Formula; Symmetry; Case; Method; Remark; Result
ScRhTe; F-43m; (110) surface; the study of a molecule's splitting in DFT (r2SCAN, on a path from the gas that only a learned potential relaxed); on (110); kinetic barrier to dissociative adsorption of H2 gas with the r2SCAN meta-GGA 0 eV
KCuHfSe3; P21/m; (001) surface; r²SCAN; -; ionisation energy 4.85 eV
LiCa4B3N6; Im-3m; -; r²SCAN; -; "shear modulus G 53 GPa; modulus of elasticity in tension 132 GPa"
Cu2B2O5; C2/m; -; r2SCAN+U+rVV10; -; "volumetric mass density 4.30 g/cc; energy above the convex hull of competing phases 100 meV per atom"
CsHf2Zr3N6; P-3m1; -; r²SCAN; -; bulk elastic modulus 176 GPa
B2 RhBe; -; (2 1 0) facet; r²SCAN; -; work function φ 4.56 eV
Cu3Si4O10(OH)2; C2/c; -; r2SCAN+U+rVV10; -; E_form -2.14 eV per atom
PbCdS2; Fd-3m; -; r2SCAN+rVV10; -; "volumetric mass density 6.94 g/cc; energy above the convex hull of competing phases 34 meV per atom; atomization energy per atom 3.34 eV per atom"
Sr2Ag2O5; P42/m; -; r²SCAN; -; bulk elastic modulus 84 GPa
CaMgS2; Fd-3m; -; r2SCAN+rVV10; -; "volumetric mass density 2.66 g/cc; energy above the convex hull of competing phases 27 meV per atom; atomization energy per atom 4.61 eV per atom"
NaCu4Cd2Ga5; P4/mbm; -; r²SCAN; -; atomic volume 16.1 A^3/atom
Zr10ON10; P3; -; r²SCAN; -; "shear modulus G 134 GPa; modulus of elasticity in tension 336 GPa"
Ba7Ir2O13; P1; -; r²SCAN; -; "volumetric mass density 6.41 g/cc; energy above the convex hull of competing phases 54 meV per atom; atomization energy per atom 5.22 eV per atom"
YRh5; P6/mmm; (21-31) facet; r²SCAN; -; surface formation energy 1.99 J/m2
Mn3TiN4; P4/mmm; -; r²SCAN; the magnetic order is undecided; "largest site-resolved magnetic moment 3.40 μB; magnetization 0.00 T; magnitude of the spin polarization at the Fermi level 0.00 %; energy by which FM order is favored over the best competing order -69 meV per magnetic atom"
Ag8Al7MoF32; P-1; -; r²SCAN; the magnetic order is undecided; "largest site-resolved magnetic moment 1.68 μB; magnetization 0.06 T; energy by which FM order is favored over the best competing order 0.0 meV per magnetic atom"